First-principles data

We ran r²SCAN on Li2O5SiTi in No. 129 and found that its magnetic moment is 0.0 μB/atom. When Ir2Si in No. 194 (spin polarisation off) is calculated with r²SCAN, the volume is 14 Å³/atom. When substitutional Sb on the Te site in BeCdTe2 in No. 33 is calculated with the study of a defect (r2SCAN+rVV10, against HSE06's band edges, with one trapped carrier's self-interaction removed), the defect's formation energy in mid-gap, under the growth that favours it is 0.20 eV. When the (021) surface of Na2Ni3Ge5 in Ibam (no spin) is calculated with r2SCAN+rVV10, the work function is 4.0 eV.